Compound, Case, Theory, Remark, Initial-state O 1s binding energy relative to the average for oxygen in the defect-free film [eV], Initial-state O 1s core-level binding energy shift relative to the same atom in the defect-free structure [eV]
low-density a-InGaZnO4 model with ρ = 5.24 g·cm⁻³, "O atom (bonded to 1 In and 2 Ga; 3.14 Å from the defect) at an O vacancy holding one H (charge -1; as H on metal; the missing O was bonded to 1 Ga and 2 Zn; nearest metals Zn at 1.6 Å, Ga at 1.7 Å, Zn at 2.1 Å, Zn at 2.8 Å and Zn at 3.7 Å)", r2SCAN, "not checked against measurements; a learned potential made the glass; it may ionize in a larger cell; metals trap two of the electrons, and in HSE06 such forms are almost never as stable as charge +1; without the cell's charged background, about 0.2 eV higher per unit of positive charge; with the core hole its sign may differ", 0.06, -0.27